With DFT-LDA, we obtain for L10 PdPt an average volume per atom of 14 Å^3/atom. Calculations on Hf2V (P-3m1) (+2% biaxial strain in the (0001) plane) with SevenNet-0 (machine-learned potential) (remark: doubtful: it relaxed to a cell whose proportions differ from the given one's by over 8%) yield an average volume per atom of 20 Å^3/atom. With PET-OMat-S (machine-learned potential), we obtain for the Ir-Cu compound IrCu (P6̄m2, #187) an average volume per atom of 13 Å^3/atom. Calculations on NbAlN₂ (niobium aluminum nitride) (P3̄m1, #164) with r²SCAN yield a density of states within about 0.2 eV of the Fermi energy of 0.243 states/eV per atom. With PBE+U, we obtain for GdCo₉As₂ (gadolinium cobalt arsenide) (I4₁/amd, #141) a magnetization M of 0.2 μB per atom. With WC, we obtain for BaPbH₆ (barium lead hydride) (R3̄m, #166) a frequency of the lowest Γ-point optical mode (negative values denote imaginary frequencies) of -163.7 cm^-1. With vdW-DF-C09, we obtain for FePTe₃ (C2/m, #12) a formation enthalpy of 0.1 eV/atom. With GGA-PBEsol, we obtain for V₅B₂Si (I4/mcm, #140) ((001)-plane biaxial strain: +2%) a density of states within about 0.4 eV of the Fermi energy of 0.510 states/eV per atom, a strain-induced change in total energy of 13.92 meV per atom and a direction-averaged in-plane stress σ_ip (positive for tension) of 9.912 GPa.